Calculated properties

Crystal  Theory  Remark  Result
decomposition step of surface-bound cyclic C(CH2CH3)CH2CH2CH2CH2 to cyclic C(CH2CH3)CH2CH2CH2CH plus adsorbed H on Ru(0001)  harmonic transition-state theory on RPBE//rev-vdW-DF2  the saddle is mainly another motion than the bond's breaking  log10 of the forward rate coefficient in s⁻¹ at 200 °C 11.7; log10 of the forward rate coefficient in s⁻¹ at 300 °C 12.0; log10 of the forward rate coefficient in s⁻¹ at 400 °C 12.1; log10 of the reverse reaction rate per site in s⁻¹ at unit coverages and 300 °C 4.9
the reaction CCHCH2CHC* → CCHCHCHC* + H* on Ir(111)  harmonic transition-state theory on rev-vdW-DF2  this method missed its lab check on barriers  log10 of the forward rate coefficient in s⁻¹ at 200 °C 3.2; log10 of the forward rate coefficient in s⁻¹ at 300 °C 5.0; log10 of the forward rate coefficient in s⁻¹ at 400 °C 6.2; log10 of the reverse reaction rate per site in s⁻¹ at unit coverages and 300 °C 3.7
the reaction CH3OH* → CH2OH* + H* on Si-terminated IrSi(011) (axes b < a < c)  harmonic transition-state theory on optB88-vdW//rev-vdW-DF2  the same calculation in rev-vdW-DF2 missed its lab check on barriers  log10 of the forward rate coefficient in s⁻¹ at 200 °C -2.9; log10 of the forward rate coefficient in s⁻¹ at 300 °C -0.3; log10 of the forward rate coefficient in s⁻¹ at 400 °C 1.5; log10 of the reverse reaction rate per site in s⁻¹ at unit coverages and 300 °C 2.8; common logarithm of the reaction probability per molecule striking the surface from the gas at 300 °C -8.8
dissociation of adsorbed CH3CH2CH3 into adsorbed CH3CHCH3 and H on the Ni/Si-terminated NiSi(111) surface  harmonic transition-state theory on optB88-vdW//rev-vdW-DF2  the same calculation in rev-vdW-DF2 missed its lab check on barriers  log10 of the forward rate coefficient in s⁻¹ at 200 °C 0.1; log10 of the forward rate coefficient in s⁻¹ at 300 °C 2.2; log10 of the forward rate coefficient in s⁻¹ at 400 °C 3.6; log10 of the reverse reaction rate per site in s⁻¹ at unit coverages and 300 °C -4.5; common logarithm of the reaction probability per molecule striking the surface from the gas at 300 °C -9.4
NH(ads) + O(ads) → OH(ads) + N(ads) on Al/Rh-terminated RhAl(110)  harmonic transition-state theory on optB88-vdW//rev-vdW-DF2  the same calculation in rev-vdW-DF2 missed its lab check on barriers  log10 of the site-normalized forward rate constant in s⁻¹ at unit coverages, 200 °C -8.9; log10 of the site-normalized forward rate constant in s⁻¹ at unit coverages, 300 °C -5.1; log10 of the site-normalized forward rate constant in s⁻¹ at unit coverages, 400 °C -2.5; log10 of the reverse reaction rate per site in s⁻¹ at unit coverages and 300 °C 3.7
reaction step from Zn(C2H5)2F* and MoF5* to Mo(C2H5)F5* and Zn(C2H5)F* on the Mo(110) facet  harmonic transition-state theory on rev-vdW-DF2  this method missed its lab check on barriers; a bond is so stretched that an adsorbate may be little more than its pieces; the barrier may be far too high, as the path may not begin at the reactant's lowest pose; only an estimate, as no saddle converged; a reactant or product has no intact minimum  log10 of the site-normalized forward rate constant in s⁻¹ at unit coverages, 200 °C 2.6; log10 of the site-normalized forward rate constant in s⁻¹ at unit coverages, 300 °C 4.3; log10 of the site-normalized forward rate constant in s⁻¹ at unit coverages, 400 °C 5.5
aluminum–ligand bond scission Al(CH3CH(CH2)CH3)(CH2CHCH2)* → Al(CH2CHCH2)* + CH3CH(CH2)CH3* on Al/Ir-terminated IrAl(110)  harmonic transition-state theory on RPBE//rev-vdW-DF2  -  log10 of the forward rate coefficient in s⁻¹ at 200 °C 0.5; log10 of the forward rate coefficient in s⁻¹ at 300 °C 2.6; log10 of the forward rate coefficient in s⁻¹ at 400 °C 4.0; log10 of the reverse reaction rate per site in s⁻¹ at unit coverages and 300 °C 7.3
*CF3C(O)O → *CF2C(O)O + *F over Rh(211)  harmonic transition-state theory on rev-vdW-DF2  this method missed its lab check on barriers  log10 of the forward rate coefficient in s⁻¹ at 200 °C -0.3; log10 of the forward rate coefficient in s⁻¹ at 300 °C 2.1; log10 of the forward rate coefficient in s⁻¹ at 400 °C 3.8; log10 of the reverse reaction rate per site in s⁻¹ at unit coverages and 300 °C -0.3